Computed values

A Si dangling bond (backed by three Si, a centre of the Pb family) near the interface of Si(001) with a nitrided SiO₂ layer (1.0 Å into the Si from interface 1, total charge 0, reaction: Si• + H2 → Si-H + H) was studied in HISS (remark: one path at one site in one model; the released atom ends up bonded, not free; the same calculation in HSE06 missed its lab check), where its energy of the initial state relative to the neutral dangling bond alone and H2 in the gas equals 0.82 eV, its energy of the transition state relative to the neutral dangling bond alone and H2 in the gas equals 1.23 eV, its energy of the final state relative to the neutral dangling bond alone and H2 in the gas equals 0.86 eV and its reaction energy from separated reactants to separated products equals 1.25 eV.

Within LC-ωPBE, an N DB with two Si back bonds near the Si₃N₄/Al₀.₂₅Ga₀.₇₅N interfaces on the polar faces (5.2 Å into the amorphous Si3N4 from interface 1, the metal face, (0001), of Al0.25Ga0.75N against Si3N4, total charge 0, reaction: N• + H2 → N-H + H) (remark: one path at one site in one model; not checked against measurements) is found to have an energy of the initial state relative to the neutral dangling bond alone and H2 in the gas of 0.43 eV, an energy of the transition state relative to the neutral dangling bond alone and H2 in the gas of 1.15 eV, an energy of the final state relative to the neutral dangling bond alone and H2 in the gas of 0.13 eV and a reaction energy from separated reactants to separated products of -0.06 eV.